Computed values

When a Zn atom (bonded to 3 O; 2.66 Å from the defect) at an O vacancy holding one H (charge -1; as H on metal; the missing O was bonded to 1 Ga and 3 Zn; nearest metals Zn at 2.0 Å, Ga at 2.2 Å, Zn at 2.5 Å, Zn at 2.5 Å and Zn at 2.7 Å) in low-density amorphous structure of InGaZnO4 at 5.53 grams per cubic centimetre is calculated with r²SCAN (remark: not checked against measurements; a learned potential made the glass; it may ionize in a larger cell; metals trap two of the electrons, and in HSE06 such forms are almost never as stable as charge +1; without the cell's charged background, about 0.2 eV higher per unit of positive charge; with the core hole its sign may differ), the initial-state Zn 1s binding energy relative to the average for zinc in the defect-free film is 0.51 eV and the initial-state ΔBE(Zn 1s) vs. the same atom without the defect is -0.59 eV.